First-principles data

Task: estimate the PBEsol on HSE06 geometries result for Sc_Al in α-alumina (charge +1, spin 1/2, about C1 symmetry, nucleus: Al with 5 O at 1.78 to 1.97 Å, 2.4 Å from the atom with the most spin).
Answer: quadrupole coupling constant CQ(²⁷Al) 5.93 MHz and atomic spin population (Voronoi partitioning) 0.002 electrons

Task: estimate the HSE06 result for the Ti_Al-Li_Al associate in w-aluminum nitride (charge -2, spin 1/2, about Cs symmetry, nucleus: Al with 4 N at 1.85 to 1.90 Å, 3.21 Å from the atom with the most spin, mean of 2 alike).
Answer: quadrupole coupling constant CQ(²⁷Al) -2.97 MHz, electric field gradient asymmetry parameter 0.68, atomic spin population (Voronoi partitioning) 0.004 electrons, s contribution to the site's PAW-sphere spin magnetisation 0.001 electrons, atomic p spin population ρp (PAW sphere) 0.001 electrons and d contribution to the site's PAW-sphere spin magnetisation 0.001 electrons